DFT results

- C13H13FO4 (P21, No. 4): r2SCAN+rVV10 mean Bader charge (C) 0.32 e, mean Bader charge (H) 0.07 e, mean Bader charge (O) -1.09 e, mean Bader charge (F) -0.67 e